| formula | space group | functional | energy of mixing from Cu2SiSe3 and Ag2SiSe3 in the Cm structure [meV/atom] |
|---|---|---|---|
| CuAgSiSe3 | P1 | r²SCAN | 1.040 |